Computed values

r²SCAN+rVV10 on r²SCAN geometries gives an extra Mo atom in amorphous HfSiO4 (charge +1, Fermi level at mid-gap, mean over cells' lowest sites) (remark: not checked against measurements; a learned potential made the glass) a heat of solution relative to bulk Mo of 2.35 eV and a solution energy relative to an isolated Mo atom of -3.64 eV.
LAK on r²SCAN geometries predicts that a Zn atom (bonded to 4 O; 3.24 Å from the defect) at interstitial H (charge -1; as a hydroxyl; nearest metals In at 2.6 Å, Ga at 2.7 Å, In at 2.7 Å, In at 3.1 Å and Zn at 3.2 Å) in amorphous indium gallium zinc oxide with an atomic ratio of In:Ga:Zn = 10:1:1 (remark: such values missed their lab check; a learned potential made the glass; metals trap two of the electrons, and in HSE06 such forms are almost never as stable as charge +1; includes a lasting rearrangement of the glass) has a nuclear quadrupole coupling constant C_Q of ⁶⁷Zn of 19.0 MHz.
binary-encounter-Bethe (BEB) theory on Hartree-Fock orbitals with an ωB97M-V threshold predicts that gaseous In(OH)2 (name: dihydroxoindium) (remark: not checked against measurements) has a total electron-impact ionization cross section Q_ion(10 eV) of 0.135 Å², a total electron-impact ionization cross section Q_ion(12 eV) of 0.330 Å², a total electron-impact ionization cross section Q_ion(15 eV) of 0.975 Å², a total electron-impact ionization cross section Q_ion(20 eV) of 2.37 Å², a total electron-impact ionization cross section Q_ion(30 eV) of 4.42 Å² and a total electron-impact ionization cross section Q_ion(50 eV) of 6.57 Å².
r²SCAN on r²SCAN+rVV10 geometries predicts that an unsupported 6-cation-layer (100) slab cleaved from ferroelectric o-Hf0.5Zr0.5O2 (Pca21) (polar axis c, Hf and Zr in alternate planes, 1×2 cell, bare, doped with 1 Ge for Hf per 51 Å² cell, dopants in the second cation layer at the face with the lower vacuum level before doping) (remark: the same calculation in r2SCAN+rVV10 missed its lab check; includes the doped film's leaving its phase with the dopants in the middle) has a segregation energy from the film's middle (negative if favorable) of -0.057 eV per Ge.
r²SCAN+rVV10 predicts that the reaction Hthd → thd* + H* (by O-H scission, with the H going to the surface's N; Hthd = 2,2,6,6-tetramethyl-3,5-heptanedione (enol)) on clean (100)-oriented TiN surface (cell footprint 1.78 nm²) (remark: a structure isn't fully relaxed) has a dTS(H–N) of the bond formed in the reaction of 1.41 Å, an O–H separation at the saddle point for the bond that breaks of 1.15 Å, a lower bound for the imaginary normal-mode frequency of the first-order saddle point of 1157 cm⁻¹ and a ΔZPE‡ relative to the separated reactants of -0.15 eV.
r²SCAN predicts that an O atom (neighbours In at 2.04 Å (which has 5 O), In at 2.04 Å (5 O), In at 2.13 Å (6 O); 2.35 Å from the defect) at an O vacancy (charge +2; the missing O was bonded to 3 In and 1 Zn; nearest metals In at 2.3 Å, In at 2.7 Å, Zn at 2.7 Å, In at 2.8 Å and In at 3.4 Å) in amorphous indium gallium zinc oxide with an atomic ratio of In:Ga:Zn = 5:1:3 (remark: such values missed their lab check; a learned potential made the glass; includes a lasting rearrangement of the glass) has a ¹⁷O C_Q of 5.64 MHz and an asymmetry parameter of the nuclear quadrupole interaction of 0.14.
transition-state theory on ωB97M-V//r²SCAN+rVV10 predicts that the reaction PH3(g) + H* → PH2* + H2(g) (exchange with a surface group; the two bonds swap partners) at a surface Si atom on H-terminated Si(001)-(2×1) under +3.0% in-plane strain (cell cross-section 2.51 nm² parallel to the surface) (remark: not checked against measurements) has a base-10 logarithm of the per-site rate (s⁻¹, per free site) of barrier crossing from the gas at 1 Torr and 400 °C of -14.2, a base-10 logarithm of the per-site rate (s⁻¹, per free site) of barrier crossing from the gas at 1 Torr and 600 °C of -10.2, a base-10 logarithm of the per-site rate (s⁻¹, per free site) of barrier crossing from the gas at 1 Torr and 800 °C of -7.6, a base-10 logarithm of the per-site rate (s⁻¹, per free site) of barrier crossing from the gas at 1 Torr and 1000 °C of -5.9, a log k (base 10, s⁻¹) referenced to the adsorbed state, T = 400 °C of -7.0 and a log k (base 10, s⁻¹) referenced to the adsorbed state, T = 600 °C of -2.6.
r²SCAN-D4/SMD//B3LYP-D4 with no outer waters gives the aqueous conversion of [Sr(C3H2O4)(H2O)6] (square antiprismatic, singlet, ligand bound by 2 carboxyl O) to [Sr(C3H2O4)(H2O)6] (capped trigonal prismatic, singlet, ligand bound by 1 carboxyl O) (ligand, in any protonation state: malonate) (remark: not checked against measurements) a standard Gibbs energy change at 25 °C of 4.2 kJ mol⁻¹.